Calculated properties

Calculations on an O atom (bonded to 1 Ga and 3 Zn; 3.87 Å from the defect) at an O vacancy holding one H (charge +1; as H on metal; the missing O was bonded to 4 Zn; nearest metals Zn at 1.9 Å, Zn at 2.0 Å, Zn at 2.0 Å, Zn at 2.4 Å and Zn at 3.1 Å) in amorphous gallium-zinc oxide (1:5 Ga:Zn) with HSE06 on r2SCAN geometries (remark: such values missed their lab check; a learned potential made the glass) yield a quadrupole coupling C_Q of ¹⁷O of -2.89 MHz.

With HSE06 on r2SCAN geometries, we obtain for an O atom (bonded to 1 In and 3 Zn; 3.02 Å from the defect) at an O vacancy with one H 3.4 Å away (charge -1; as H on metal; the missing O was bonded to 3 In and 1 Zn; the metals nearest to the vacant site are In at 1.7 Å, Zn at 2.0 Å, Zn at 2.2 Å, Zn at 2.7 Å and Zn at 3.0 Å) in amorphous indium-zinc oxide (1:3 In:Zn) (remark: such values missed their lab check; a learned potential made the glass; it may ionize in a larger cell; metals trap two of the electrons, and in HSE06 such forms are almost never as stable as charge +1) a quadrupole coupling C_Q of ¹⁷O of -2.52 MHz.